| crystal | symmetry | case | method | result |
|---|---|---|---|---|
| FeCo5Ga6 | Immm | (001) surface, 6.0 Å film | HISS | electronic DOS in a window of about ±0.2 eV centered on the Fermi energy 0.157 states/eV per atom; highest spin moment of any atom 2.995 μ_B |
| HfNbInC | P$\bar{3}$m1 | (11$\bar{2}$0) face, thickness t = 6.4 Å | PBEsol | electronic DOS in a window of about ±0.2 eV centered on the Fermi energy 0.670 states/eV per atom |
| ZrTaC2 | Pmmn | (010) surface, 4.6 Å film | mBEEF | electronic DOS in a window of about ±0.2 eV centered on the Fermi energy 0.372 states/eV per atom |
| YZr$_2$Zn | P4mm | (110) face, thickness t = 7.0 Å | PBEsol | electronic DOS in a window of about ±0.2 eV centered on the Fermi energy 1.370 states/eV per atom |
| Tb$_2$O$_2$Te | I4/mmm | (101) face, thickness t = 3.7 Å | PBEsol+SOC | electronic DOS in a window of about ±0.2 eV centered on the Fermi energy 2.938 states/eV per atom; highest spin moment of any atom 5.706 μ_B; maximum absolute site-resolved orbital moment m$_{orb}$ 1.866 μ_B |
| GdCu2Ge2 | I4/mmm | (100) surface, 6.0 Å film | r2SCAN | electronic DOS in a window of about ±0.2 eV centered on the Fermi energy 0.479 states/eV per atom; spin polarization near E$_F$ 27.84 %; highest spin moment of any atom 6.957 μ_B |
| YRh$_2$As$_2$ | P4/nmm | (100) face, thickness t = 8.3 Å | PBEsol | electronic DOS in a window of about ±0.2 eV centered on the Fermi energy 0.570 states/eV per atom |
| V$_5$Ga$_3$ | I$\bar{4}$m2 | (100) face, thickness t = 9.1 Å | PBEsol | electronic DOS in a window of about ±0.2 eV centered on the Fermi energy 0.885 states/eV per atom |